triclinic F<sub>10</sub>SbV [No. 2] was studied in r2SCAN+rVV10, where its mean Bader charge (V) equals 2.59 e, its mean Bader charge (Sb) equals 3.40 e and its mean Bader charge (F) equals -0.60 e.

monoclinic MoNb<sub>4</sub>Rh [No. 10] was studied in r²SCAN, where its mean Bader charge (Nb) equals 0.48 e, its mean Bader charge (Mo) equals -0.63 e and its mean Bader charge (Rh) equals -1.30 e.

Within r²SCAN, monoclinic Cu<sub>3</sub>Pd<sub>2</sub>Pt<sub>2</sub> [No. 12] is found to have a mean Bader charge (Pd) of -0.02 e, a mean Bader charge (Pt) of -0.43 e and a mean Bader charge (Cu) of 0.31 e.

Within r²SCAN, monoclinic LaLiS<sub>2</sub> [No. 14] is found to have a mean Bader charge (Li) of 0.88 e, a mean Bader charge (La) of 1.94 e and a mean Bader charge (S) of -1.41 e.